Simulation summary

* Pt3Ni5 (C2/m), Pb substituting for Pt (site 2 of 2), 1 in 9: WC density of states within about 0.4 eV of the Fermi level 1.427 states/eV per atom, spin polarisation near the Fermi level -53.98 %, net spin moment of the cell 11.22 μB, largest spin moment on one atom 0.723 μB
* SrPbSe₂ (R3̄m, No. 166), neutral copper interstitial, 28-atom host supercell, chemical potentials taken from the elemental phases: MACE-MPA-0 (machine-learned potential) formation energy 1.42 eV
* ScTaCo₂Bi₂ (1 0 0) surface (Pmn2₁, No. 31), 8.6 Å slab: HSE03+SOC ionization energy 4.23 eV
* GaAl₃Sb₄ (I4̄2m, No. 121), indium dopant on an aluminum site (site 1 of 3), 1/12 substitution: optB88-vdW theoretical widest gap near the Fermi level 0.684 eV, theoretical gap between filled and empty levels 0.684 eV
* Y₂NiZn (1 1 0) surface (Fm3̄m, No. 225), 12.1 Å slab: DFT (PBEsol) work function 3.35 eV
* La3PdPtGe2 (C2/c): SG4 density of states within about 0.4 eV of the Fermi level 0.855 states/eV per atom
* Nb3Ru (Pm-3n), neutral C interstitial, 32-atom cell: DFT (r2SCAN) density of states within about 0.4 eV of the Fermi level 0.690 states/eV per atom
* Ti2Al (P63/mmc), (10-10) surface, 7.8 Å film: HSE12s theoretical band gap 0.00 eV
* Ge₉Si₅ (Cm, No. 8), aluminum dopant on a germanium site (site 2 of 9), 1/27 substitution: DFT (LDA) theoretical gap between filled and empty levels 0.000 eV
* TiMoSeTe₃ (P1̄, No. 2), neutral copper interstitial, 24-atom host supercell, chemical potentials taken from the elemental phases: rVV10 formation energy 0.24 eV
* Sr2Pt2Al3 (C2/m): hybrid DFT (HSE06) volume 22.3 Å³ per atom
* Li₂AgTlCl₆ (R3, No. 146), titanium dopant on a thallium site, 1/4 substitution: hybrid DFT (HSE06) (remark: doubtful: a missing or small moment may come from starting with too little spin, or none) substitution energy -3.76 eV
* BiTeCl (P6₃mc, No. 186), sheet, thickness 1 layer: DFT (PBEsol) (remark: doubtful) electron affinity 4.17 eV
* InBSb2 (P3m1): hybrid DFT (HSE06) theoretical band gap 0.00 eV
* orthorhombic PtSi (Pnma, No. 62), copper dopant on a platinum site, 1/16 substitution: rMS-RPBEl density of states within about 0.4 eV of the Fermi level 0.258 states/eV per atom
* La₂Pd₄As₃Te (P4̄m2, No. 115): PET-OMAD-S (machine-learned potential) (remark: doubtful: it relaxed to a cell whose proportions differ from the given one's by over 8%) shear modulus (Hill average) 22.67 GPa, Young's modulus (Hill average) 63.56 GPa, elastic constant C11 123.9 GPa, elastic constant C12 105.5 GPa, elastic constant C13 90.39 GPa, elastic constant C33 148.8 GPa